Simulation summary

tetragonal SrPd3Si (P4/nmm, No. 129), neutral vacant strontium site, 40-site supercell | DFT-HSE06 | mean density of states in a window of roughly ±0.4 eV centred on E_F: 0.327 states/eV per atom
monoclinic MoRuRhCo (Pm, No. 6) | DFT-PBEsol | mean density of states in a window of roughly ±0.4 eV centred on E_F: 0.796 states/eV per atom
hexagonal Y6NiSb2 (P-62m, No. 189), neutral vacant yttrium site (11-fold site), 27-site supercell | DFT-r2SCAN | mean density of states in a window of roughly ±0.4 eV centred on E_F: 0.674 states/eV per atom | degree of spin polarisation around E_F: 25.42 % | maximum local spin moment: 0.509 μ_B
orthorhombic ordered Ta0.75Nb0.25C (Fmm2, No. 42) | HISS | mean density of states in a window of roughly ±0.4 eV centred on E_F: 0.596 states/eV per atom
cubic CaIn5O8 (F-43m, No. 216), neutral vacant calcium site, 56-site supercell | DFT-PBEsol | mean density of states in a window of roughly ±0.4 eV centred on E_F: 0.041 states/eV per atom
orthorhombic Cr2Co2Ni3Pt (Fmmm, No. 69) | DFT-r2SCAN | mean density of states in a window of roughly ±0.4 eV centred on E_F: 1.084 states/eV per atom | degree of spin polarisation around E_F: 28.16 % | maximum local spin moment: 2.431 μ_B
Ag2SnSbTe4 (P2/m), neutral Te-on-Sb antisite, 32-atom cell | DFT-r2SCAN | mean density of states in a window of roughly ±0.4 eV centred on E_F: 0.296 states/eV per atom
ZrTiSiGeTe2 (Pmm2) | DFT (LDA) | mean density of states in a window of roughly ±0.4 eV centred on E_F: 0.279 states/eV per atom